First-principles data

formula & symmetry & system & theory & E_ads(F) with this run's functional [eV] \\
\hline
CaZrO3 & R-3 & (0001) surface, slab: large & r2SCAN & 1.24 \\